First-principles data

formula; space group; case; functional; remark; lowest principal elastic dipole moment at charge 0 (positive sign: defect expands the lattice) [eV]; middle principal value of the elastic dipole tensor Pij at q = 0 (positive = expands the crystal) [eV]; elastic dipole tensor, max. principal value (q = 0, > 0 for expansion) [eV]
α-quartz SiO2; P3221; Sn on Si's site next to a vacancy of O, in its lowest form at each charge; HSE06; not checked against measurements; -5.0; 3.0; 4.0
4H-SiC; P63mc; Be on Si's site next to Ga on Si's site, in its lowest form at each charge; DD-r2SCAN; "the spin is unsure; not checked against measurements"; -5.1; 8.7; 12.7